Computed values

tetragonal Al5RhTi [P4/mmm] by SCAN → density of states within about 0.2 eV of the Fermi level 0.361 states/eV per atom
rhombohedral B3V [R-3m] by rSCAN → density of states within about 0.2 eV of the Fermi level 0.346 states/eV per atom
trigonal C4SiTaTi2 [P3m1] by r2SCAN → density of states within about 0.2 eV of the Fermi level 0.331 states/eV per atom
tetragonal CrFe2Rh [I4/mmm] by PBEsol (remark: doubtful) → density of states within about 0.2 eV of the Fermi level 1.250 states/eV per atom, mean Fermi velocity 2.656 10⁵ m/s, spin polarisation near the Fermi level -4.66 %, shear modulus (Hill average) 114.0 GPa, Young's modulus (Hill average) 263.9 GPa, elastic constant C11 206.7 GPa